Computed values

| Compound | Case | Functional | Remark | Initial-state In 1s core-level shift (CLS) from the mean In binding energy in the defect-free film [eV] | Initial-state In 1s core-level shift (CLS) from the same atom's binding energy in the pristine structure [eV] |
|---|---|---|---|---|---|
| low-density amorphous InGaZnO4 (5.53 g/cm³) | In atom (neighbours O at 2.03, 2.05, 2.07 and 2.13 Å; nearest metal Zn at 3.11 Å; 2.36 Å from the defect) at an O vacancy (charge +2; the missing O was bonded to 2 In and 1 Ga; nearest metals In at 2.4 Å, In at 2.5 Å, Ga at 2.9 Å, Ga at 3.0 Å and Zn at 3.1 Å) | r²SCAN | not checked against measurements; a learned potential made the glass; without the cell's charged background, about 0.2 eV higher per unit of positive charge; with the core hole its sign may differ | 0.77 | 0.49 |